DFT results

With DFT (r2SCAN), we obtain for O on N's site with added H near the interface of pseudomorphic Al0.25Ga0.75N on GaN(0001) (3.4 Å into the Al0.25Ga0.75N from interface 1, the Ga face, (0001), of GaN against Al0.25Ga0.75N) (remark: one site in one model; its depth differs with its charge; not checked against measurements) a binding energy (positive if bound) relative to a free H atom (Fermi level at the VBM of GaN) of 2.22 eV and a binding energy (positive if bound) relative to a free H atom (Fermi level at mid-gap of GaN) of 1.04 eV.
With hybrid DFT (HSE06), we obtain for an interfacial N dangling bond backed by three Ga, with H added, in Si₃N₄ on the polar faces of GaN (1.0 Å into the GaN from interface 2, the N face, (000-1), of GaN against Si3N4) (remark: one site in one model; the defect moves or rebonds away from this site; its rebonding leaves an atom further out short of a bond; a lower structure may be missing; a form with H as a separate proton is probably lower; not checked against measurements) a binding energy (positive if bound) relative to a free H atom (Fermi level at the VBM of GaN) of 2.37 eV.
With hybrid DFT (HSE06), we obtain for C on Si's site with added H near the interface of SiO2 on 4H-SiC(11-20) (0.9 Å into the 4H-SiC from interface 1) (remark: one site in one model; its depth differs with its charge; not checked against measurements) a binding energy (positive if bound) relative to a free H atom (charge 0 before and after) of 2.03 eV.
Calculations on (C_O + H) near the a-SiO₂/a-InGaZnO₄ interface (model 2) (1.7 Å into the amorphous SiO2 from interface 1) with hybrid DFT (HSE06) (remark: one site in one model; includes a wider rearrangement of the stack; an unsure charge correction; the passivant doesn't stay bonded at the defect; a nearby site is lower; a lower state of another sort isn't counted; not checked against measurements) yield a binding energy (positive if bound) relative to a free H atom (Fermi level at the VBM of amorphous InGaZnO4) of 4.21 eV and a binding energy (positive if bound) relative to a free H atom (Fermi level at mid-gap of amorphous InGaZnO4) of 2.90 eV.
Calculations on a complex of hydrogen with silicon-site platinum close to where Si₃N₄ meets (001)-oriented Si (3.9 Å into the Si from interface 1) with hybrid DFT (HSE06) (remark: one site in one model; not checked against measurements) yield a binding energy (positive if bound) relative to a free H atom (Fermi level at the CBM of Si) of 2.43 eV.
With hybrid DFT (HSE06), we obtain for the V_Ga-H complex near the interface of Si₃N₄ on polar Al₀.₂₅Ga₀.₇₅N faces (3.2 Å into the Al0.25Ga0.75N from interface 1, the metal face, (0001), of Al0.25Ga0.75N against Si3N4) (remark: one site in one model; not checked against measurements) a binding energy (positive if bound) relative to a free H atom (charge 0 before and after) of 4.89 eV, a binding energy (positive if bound) relative to a free H atom (charge -1 before and after) of 5.03 eV, a binding energy (positive if bound) relative to a free H atom (charge -2 before and after) of 5.03 eV, a binding energy (positive if bound) relative to a free H atom (Fermi level at mid-gap of Al0.25Ga0.75N) of 5.03 eV and a binding energy (positive if bound) relative to a free H atom (Fermi level at the CBM of Al0.25Ga0.75N) of 3.68 eV.
With HISS, we obtain for Ga-site W with added H close to the a-Al₂O₃/a-InGa₃Zn₂O₈ interface (0.6 Å into the amorphous InGa3Zn2O8 from interface 1) (remark: one site in one model; includes a wider rearrangement of the stack; an unsure charge correction; the passivant doesn't stay bonded at the defect; its depth differs with its charge; not checked against measurements) a binding energy (positive if bound) relative to a free H atom (charge +3 before and after) of 0.17 eV, a binding energy (positive if bound) relative to a free H atom (Fermi level at the VBM of amorphous InGa3Zn2O8) of 6.18 eV, a binding energy (positive if bound) relative to a free H atom (Fermi level at mid-gap of amorphous InGa3Zn2O8) of 4.27 eV and a binding energy (positive if bound) relative to a free H atom (Fermi level at the CBM of amorphous InGa3Zn2O8) of 2.36 eV.
Calculations on O-site N with added H close to the a-HfO₂/a-In₂O₃ interface (0.6 Å into the amorphous In2O3 from interface 1) with hybrid DFT (HSE06) (remark: one site in one model; includes a wider rearrangement of the stack; the passivant doesn't stay bonded at the defect; not checked against measurements) yield a binding energy (positive if bound) relative to a free H atom (charge +3 before and after) of 3.42 eV.